Calculated properties

## the aqueous oxidation of the Si-Si bond of Si(OH)3-SiH2CH3 (a cluster model of carbon-doped silicon) by HO2⁻, 3 further explicit waters, etchant at 1 mol/L, multistep oxidation
PBE0-D3(BJ)/SMD//B3LYP-D4 results
remark: this method missed its lab check; the change with temperature is unreliable
common logarithm of the transition-state theory (TST) rate per bond per second in 1 molar etchant at 80 °C: 5.7

## AlN(10-10), with one NH2 on each top Al and one H on each top N, band of the rock of NH2 bonded to Al (mixed with the Al-N stretch of NH2 bonded to Al; the lower in wavenumber of 2 such; 2 modes per cell) at the reacting site before the step N-H* + N-Hf(NH2)3* → (N)2Hf(NH2)2* + NH3 (earlier: HfCl4 binds at N-H and loses Cl as HCl, then NH3 replaces the grafted group's Cl with NH2, releasing HCl (three times)), 0.9 nm² cell
r2SCAN+rVV10 results
lowest harmonic frequency in the band: 695 1/cm
highest harmonic normal-mode frequency within the band: 717 1/cm

## monoclinic HfO2 with a fluorinated (001) face carrying bridging fluorine at an areal density of 7.6 nm⁻², O atom (bonded to O and 2 Hf of the surface) of adsorbed atomic O, at a coverage of 0.95/nm²
HSE06 ΔSCF on r2SCAN+rVV10 geometries results
remark: its lab check passed, but had no case like this; one of several forms of this termination; the surface is metastable, as it has a lower form; less sure, as electrons probably drifted into a level that the hole pulls down
O 1s core-level binding energy (CLBE, from the surface's pre-adsorption vacuum level, aligned to one measured peak): 538.33 eV
ΔBE(O 1s) vs. the substrate peak: 1.85 eV

## aqueous reaction H2O + H16GeO2Si9 (SMILES O[Si]1(O)[SiH]2[SiH2][SiH]3[SiH2][SiH]([SiH2]2)[SiH2][GeH]1[SiH2]3) → H18GeO3Si9 (SMILES O[Si](O)(O)[SiH]1[SiH2][SiH]2[SiH2][GeH2][SiH2][SiH]([SiH2]2)[SiH2]1), 1 mol dm⁻³ in pure water, undissociated forms, no explicit solvent
ωB97M-V/C-PCM//B3LYP-D4 results
remark: checked against only a few measurements
ΔG_rxn at 25 °C: -62.3 kJ/mol

## hydrogen-terminated 4H-SiC(0001) with one Si-H bond per top-layer Si atom, etch step (*C)3Si• + CHF3(g) → (*C)3SiF + CHF2(g) (the dangling bond taking F from CHF3), 0.98 nm² slab model
r2SCAN+rVV10 results
remark: not checked against measurements; on the hexagonally stacked one of this polytype's two terraces
E_ads of the reactant (negative if bound): -0.14 eV
reaction energy ΔEr (free reactants → free products): -1.20 eV
ΔE (separated reactants → adsorbed products): -1.35 eV
desorption energy of the gas-phase product: 0.15 eV

## beta-Ga2O3 [C2/m], Sb on Ga's site, on the Ga site with 6 O neighbours at a mean 2.00 Å, net spin 1 μB at charge +1 and 0 μB at charge 0
DD-r2SCAN results
remark: one charge is never the lowest (negative U); the host also self-traps holes; such values missed their lab check
full width at half maximum of the emission band at 0 K for hole capture at charge 0: 0.58 eV

## the reaction Rh(CH2CHCH2)(CO)2* → Rh(CH2CHCH2)(CO)* + CO* on Si-terminated MnP-type RhSi(011) (axes b < a < c) precovered with 7.6 Cl per nm², 1.58 nm² cell
rev-vdW-DF2 results
remark: this method missed its lab check on clean surfaces' barriers; the layer rearranges into a higher form than its reference, and a lower one may exist
barrier height from the adsorbed reactant to the transition state: 0.22 eV
apparent activation barrier, referenced to the gas-phase reactant: -1.02 eV

## α-cristobalite SiO2(101) with 4.9 single silanols per nm², C atom (in C13H17HfO; bonded to H, 2 C and Hf; one of 8 alike) of the adsorbed product of the step O-H* + Hf(MeCp)2Me(OMe) → O-Hf(MeCp)2(OMe)* + CH4, coverage 0.61 per nm²
r2SCAN ΔSCF on r2SCAN+rVV10 geometries results
remark: not checked against measurements; the product may have lower forms
core-level C 1s binding-energy shift (relative to C bonded to H, 2 C and Hf in gaseous Hf(MeCp)2Me(OMe), a mean over 4 such atoms): 0.35 eV
initial-state part of the C 1s shift (relative to C bonded to H, 2 C and Hf in gaseous Hf(MeCp)2Me(OMe), a mean over 4 such atoms): 0.89 eV
final-state (screening) part of the C 1s shift (relative to C bonded to H, 2 C and Hf in gaseous Hf(MeCp)2Me(OMe), a mean over 4 such atoms): -0.54 eV